In-Ga-O in the amorphous phase (In:Ga at. ratio 3:1), In atom (bonded to 4 O and 1 H; to 5 O without the defect; 1.93 Å from the defect) at an O vacancy with one H 3.7 Å away (charge -1; as H on metal; the missing O was bonded to 2 In and 1 Ga; the metals nearest to the vacant site are In at 2.0 Å, In at 2.0 Å, In at 3.4 Å, In at 3.4 Å and In at 3.5 Å); r2SCAN meta-GGA (remark: not checked against measurements; a learned potential made the glass; metals trap two of the electrons, and in HSE06 such forms are almost never as stable as charge +1; without the cell's charged background, about 0.2 eV higher per unit of positive charge; with the core hole its sign may differ); initial-state chemical shift of the In 1s binding energy from its mean in the defect-free film: -0.13 eV; initial-state chemical shift of the In 1s XPS binding energy from the same atom's defect-free value: -0.26 eV
a-In–Ga–Zn–O with cation ratio In:Ga:Zn = 3:2:1, In atom (bonded to 6 O; 3.80 Å from the defect) at an O vacancy holding one H (charge +1; as H on metal; the missing O was bonded to 1 In, 1 Ga and 1 Zn; nearest metals Ga at 1.7 Å, In at 2.0 Å, Zn at 3.2 Å, Ga at 3.2 Å and In at 3.7 Å); r2SCAN meta-GGA (remark: not checked against measurements; a learned potential made the glass; includes a lasting rearrangement of the glass; without the cell's charged background, about 0.2 eV higher per unit of positive charge; with the core hole its sign may differ); initial-state chemical shift of the In 1s binding energy from its mean in the defect-free film: 0.15 eV; initial-state chemical shift of the In 1s XPS binding energy from the same atom's defect-free value: 0.12 eV
amorphous In-Ga oxide (In:Ga = 1:1), In atom (bonded to 5 O; 2.58 Å from the defect) at interstitial H (charge +1; as a hydroxyl; nearest metals In at 2.4 Å, Ga at 2.4 Å, Ga at 2.5 Å, In at 2.6 Å and In at 3.8 Å); r2SCAN meta-GGA (remark: not checked against measurements; a learned potential made the glass; without the cell's charged background, about 0.2 eV higher per unit of positive charge; with the core hole its sign may differ); initial-state chemical shift of the In 1s binding energy from its mean in the defect-free film: 0.09 eV; initial-state chemical shift of the In 1s XPS binding energy from the same atom's defect-free value: 0.20 eV
a-In–Ga–Zn–O with cation ratio In:Ga:Zn = 1:4:1, In atom (bonded to 6 O; 3.96 Å from the defect) at interstitial H (charge +1; as a hydroxyl; nearest metals Ga at 2.4 Å, In at 2.7 Å, Ga at 3.0 Å, Zn at 3.1 Å and Ga at 3.4 Å); r2SCAN meta-GGA (remark: not checked against measurements; a learned potential made the glass; without the cell's charged background, about 0.2 eV higher per unit of positive charge; with the core hole its sign may differ); initial-state chemical shift of the In 1s binding energy from its mean in the defect-free film: -0.25 eV; initial-state chemical shift of the In 1s XPS binding energy from the same atom's defect-free value: 0.09 eV